crystal; symmetry; system; method; remark; energy of substitution [eV]
orthorhombic NaLi₂AsO₄; Pmn2₁; P_{O} (site 2 of 3), 1 out of 16; HSE06 hybrid DFT; -; 5.51
γ-trititanium pentaoxide; C2/c; Cr_{Ti} (site 2 of 2), 1 out of 12; DFT-LDA; doubtful: it includes the strain energy of another functional's geometry; 3.23
trigonal AlB₂P₃; P3m1; Ge_{P} (site 4 of 6), 1 out of 18; HSE06 hybrid DFT; -; 2.10
hexagonal Sc₅Ge₃; P6₃/mcm; Zr_{Sc} (8-fold site), 1 out of 20; optB88-vdW; doubtful: it includes the strain energy of another functional's geometry; 0.34